DFT results

When W2MoAl7Co (Cm) is calculated with vdW-DF-C09, the density of states within about 0.4 eV of the Fermi level is 0.575 states/eV per atom. We ran HISS on Fe10CoNi (P-1) and found that its density of states within about 0.4 eV of the Fermi level is 0.282 states/eV per atom, its spin polarisation near the Fermi level is -31.93 % and its largest spin moment on one atom is 3.115 μB. When ordered ZrTe0.5Se0.5 (Amm2) is calculated with N12, the density of states within about 0.4 eV of the Fermi level is 0.449 states/eV per atom. When Zr2NbReS8 (Imm2) is calculated with DFT-r2SCAN, the density of states within about 0.4 eV of the Fermi level is 0.303 states/eV per atom. When TaPt4S7Se3 (P3m1) (shear strain of +2.25% between the [1-100] and [0001] directions) is calculated with DFT (LDA), the density of states within about 0.4 eV of the Fermi level is 0.220 states/eV per atom. When NiCo2S4 (Fd-3m) (-3% biaxial strain in the (001) plane, other dimensions held) is calculated with DFT-r2SCAN, the density of states within about 0.4 eV of the Fermi level is 0.472 states/eV per atom, the energy relative to the unstrained cell is 28.47 meV/atom and the mean in-plane stress, positive in tension is -11.09 GPa. We ran DFT-r2SCAN on Ru5Ni2Sn4 (P3m1) and found that its density of states within about 0.4 eV of the Fermi level is 0.652 states/eV per atom, its spin polarisation near the Fermi level is -3.82 % and its largest spin moment on one atom is 1.656 μB. We ran DFT-r2SCAN on Ta2Nb2SiC2 (R3m) (R3m chemical order, 29% hetero-pairs) and found that its density of states within about 0.4 eV of the Fermi level is 0.570 states/eV per atom and its energy relative to the R3m order with 43% unlike pairs is -7.521 meV/atom. When CaMn7O12 (Im-3) is calculated with DFT-PBEsol (remark: not the ground state), the density of states within about 0.4 eV of the Fermi level is 0.363 states/eV per atom and the largest spin moment on one atom is 3.724 μB. We ran DFT-r2SCAN on WMoO5 (Pmma) and found that its density of states within about 0.4 eV of the Fermi level is 0.451 states/eV per atom. When Au2Cu7Sn3 (P3m1) (fixed Ni2Cu7Sn3 cell) is calculated with DFT-PBEsol, the density of states within about 0.4 eV of the Fermi level is 0.208 states/eV per atom. We ran DFT-PBEsol on Cu2ZnGeS4 (Ama2) ((100)-plane biaxial strain: +1.5%) and found that its density of states within about 0.4 eV of the Fermi level is 0.316 states/eV per atom, its energy relative to the unstrained cell is 2.108 meV/atom and its mean in-plane stress, positive in tension is 1.204 GPa. When ScTi3Bi2P2 (P3m1) (P3m1 order with 26% unlike pairs) is calculated with r2SCAN+SOC (remark: doubtful: a label or description may not fit the structure that was computed), the density of states within about 0.4 eV of the Fermi level is 0.611 states/eV per atom and the energy relative to the P3m1 order with 24% unlike pairs is -1.323 meV/atom. When Ta3O8 (Pmma) (ε_[010] = +1.5%, uniaxial) is calculated with DFT-r2SCAN, the density of states within about 0.4 eV of the Fermi level is 0.427 states/eV per atom, the energy relative to the unstrained cell is 5.734 meV/atom and the uniaxial stress, positive in tension is 8.927 GPa. When AuSnSb (P4/nmm) is calculated with DFT (LDA) (remark: doubtful), the density of states within about 0.4 eV of the Fermi level is 0.323 states/eV per atom. When NbVNi12In2 (I4/mmm) is calculated with MS-PBEl, the density of states within about 0.4 eV of the Fermi level is 0.602 states/eV per atom. We ran DFT-r2SCAN on Fe2OTeCl2 (Pmmn) (1 GPa) and found that its density of states within about 0.4 eV of the Fermi level is 0.424 states/eV per atom, its spin polarisation near the Fermi level is -10.76 % and its largest spin moment on one atom is 3.544 μB. When NbMoWReSe8 (Pmm2) is calculated with SCAN, the density of states within about 0.4 eV of the Fermi level is 0.380 states/eV per atom. We ran DFT (LDA) on Ba3Nb2SnO9 (P-3m1) (-2% biaxial strain in the (10-10) plane) and found that its density of states within about 0.4 eV of the Fermi level is 0.275 states/eV per atom. We ran DFT-r2SCAN on Ba6Re2N6O (R-3) (biaxially strained by +1.6% in the (0001) plane, cell otherwise fixed) and found that its density of states within about 0.4 eV of the Fermi level is 0.499 states/eV per atom, its spin polarisation near the Fermi level is -14.41 % and its largest spin moment on one atom is 0.051 μB. We ran DFT-r2SCAN on Ti8CdCu3 (C2/m) and found that its density of states within about 0.4 eV of the Fermi level is 0.792 states/eV per atom. When Fe7Pt2Pd5 (P4/mmm) is calculated with DFT (LDA), the density of states within about 0.4 eV of the Fermi level is 0.859 states/eV per atom, the spin polarisation near the Fermi level is -45.60 % and the largest spin moment on one atom is 2.792 μB. We ran MS1 on CrTi2HfC2N2 (Cm) (Cm chemical order, 42% hetero-pairs) and found that its density of states within about 0.4 eV of the Fermi level is 0.197 states/eV per atom, its spin polarisation near the Fermi level is -36.83 % and its largest spin moment on one atom is 2.545 μB. When Pt5Cu7 (Cm) ((001)-plane biaxial strain: -1.5%) is calculated with vdW-DF-C09, the density of states within about 0.4 eV of the Fermi level is 0.614 states/eV per atom. We ran DFT (LDA) on Ti8FeCo3In4 (P1) and found that its density of states within about 0.4 eV of the Fermi level is 0.893 states/eV per atom. When BeIn5O8 (F-43m) is calculated with DFT-HSE06, the density of states within about 0.4 eV of the Fermi level is 0.092 states/eV per atom. When UMo2 (Cmcm) is calculated with OFR2, the density of states within about 0.4 eV of the Fermi level is 1.882 states/eV per atom. When Nb8AlCo3Mo4 (Pm-3m) is calculated with DFT (LDA), the density of states within about 0.4 eV of the Fermi level is 0.872 states/eV per atom, the spin polarisation near the Fermi level is 6.44 % and the largest spin moment on one atom is 0.648 μB. When Sr2CaMgCu4As4 (C2/m) (fixed Sr2CaMgCu4P4 cell) is calculated with DFT-HSE06, the density of states within about 0.4 eV of the Fermi level is 0.068 states/eV per atom. When SrPtGe (P2_13) is calculated with DFT-HSE06, the density of states within about 0.4 eV of the Fermi level is 0.186 states/eV per atom. We ran DFT-r2SCAN on V2Ti3Hf2N7 (R3m) and found that its density of states within about 0.4 eV of the Fermi level is 0.498 states/eV per atom. When YBa2Ag3O6 (P4/mmm) (8 GPa) is calculated with DFT-r2SCAN, the density of states within about 0.4 eV of the Fermi level is 0.101 states/eV per atom.